First-principles data

| compound | space group | functional | magnetic polarization J [T] | spin polarisation P(E_F) [%] |
|---|---|---|---|---|
| PuSn4Te5 | I4/mmm | r2SCAN+rVV10 | 0.21 | 24 |